Compound; Symmetry; System; Functional; Remark; Result
ordered WS0.5Se1.5; P3m1, #156; -3.6% biaxial (0001) strain at constant perpendicular cell length; GFN1-xTB (tight binding); -; "hole mass (harmonic mean over directions) 0.893 m_e; energy relative to the unstrained cell 34.43 meV/atom; mean in-plane stress, positive in tension -9.035 GPa"
Ce3SnO8; C2/m; -; DFT (LDA); doubtful; hole mass (harmonic mean over directions) 2.318 m_e
ScSi2TaO8; I-4m2, #119; uniaxial strain ε = +2% along [001]; optB86b-vdW; -; hole mass (harmonic mean over directions) 2.381 m_e
ordered Mg2Ge0.5Si0.5O4; P3m1, #156; uniaxial ε_[0001] = +1.6%, ε⊥ = 0; rev-vdW-DF2; -; hole mass (harmonic mean over directions) 2.900 m_e
LaCo3B4O12; R32, #155; (0001) plane strained biaxially by +2%; LAK; -; hole mass (harmonic mean over directions) 2.461 m_e
La2Y2N3F3; Pm, #6; uniaxial strain ε = +0.8% along [001]; DFT-PBE; -; "hole mass (harmonic mean over directions) 1.264 m_e; energy relative to the unstrained cell 0.307 meV/atom; uniaxial stress, positive in tension 0.792 GPa"
KH2PO3S; Cm; +3% biaxial strain in the (100) plane; rSCAN; doubtful; hole mass (harmonic mean over directions) 7.421 m_e
Pb2ZrTiO6; I4mm; -2% biaxial strain in the (001) plane; SCAN; -; hole mass (harmonic mean over directions) 0.499 m_e
Ba2SrSn3O9; Cmmm, #65; -; DFT-PBEsol; doubtful; hole mass (harmonic mean over directions) 0.979 m_e
ordered Mg0.25Cd0.75S0.5Se0.5; Cm, #8; (001) plane strained biaxially by -3%; DFT-PBEsol; -; "hole mass (harmonic mean over directions) 0.261 m_e; energy relative to the unstrained cell 9.473 meV/atom; mean in-plane stress, positive in tension -1.862 GPa"
ScInO3; R32, #155; -; DFT (r2SCAN); doubtful; hole mass (harmonic mean over directions) 1.429 m_e
Li9P2N; R-3m, #166; (10-10) plane strained biaxially by -3%; optB86b-vdW; -; hole mass (harmonic mean over directions) 0.999 m_e
CoZnCr4O8; F-43m, #216; -; DFT (r2SCAN); doubtful; hole mass (harmonic mean over directions) 3.435 m_e
ordered CdS0.5Se0.25Te0.25; Cm, #8; -3% biaxial (001) strain at constant perpendicular cell length; DFT (LDA); doubtful: the gap is so narrow that the bands may be inverted; hole mass (harmonic mean over directions) 0.166 m_e
cubic pyrochlore Pb2Ta2O7; -; -; DFT (r2SCAN); doubtful; hole mass (harmonic mean over directions) 2.225 m_e
Ti3GeO8; P2, #3; -; PBEsol+U; -; hole mass (harmonic mean over directions) 1.806 m_e